GaNaSe2 [I4/mcm], on the lattice of NaGaTe2 / GW (G₀W₀@PBE) / calculated energy gap: 2.39 eV
Cd2RuLi [Fm-3m], on the lattice of LiRuIn2 / PBE / min. optical phonon freq. at Γ (imag. as negative): 126.2 cm-1
MoHfN2 [P-6m2], +1.6% biaxial strain in the (10-10) plane / rSCAN / D(E) averaged from about 0.2 eV below to about 0.2 eV above EF: 0.235 states/eV per atom / mean Fermi speed: 2.507 10⁵ m/s
Pb3SnTi2O9 [P4mm] / PBE / calculated minimum direct energy gap: 2.156 eV
SrCaNb2O6 [Fm-3m] / MACE-MPA-0 (machine-learned potential) / shear modulus (VRH average): 71.30 GPa / Hill-averaged Young's modulus: 189.1 GPa / elastic stiffness c11: 356.4 GPa / elastic stiffness c12: 94.07 GPa / elastic stiffness c44: 46.23 GPa / Poisson's ratio (Voigt–Reuss–Hill average): 0.326
PtVS4 [P2/m], on the lattice of VPtSe4 / PBE+D3(BJ) / net magnetization: 0.19 μB/atom
CdI2-type MgI2, +1.12% shear strain between [1-100] and [11-20] / PBE+D3(BJ) / calculated energy gap: 3.45 eV
ordered HgS0.5Se0.5 [P-4m2], +0.5% biaxial strain in the (001) plane / PBEsol+D3 / energy relative to the unstrained structure: 0.116 meV/atom / ⟨σ∥⟩ (tension positive): 0.169 GPa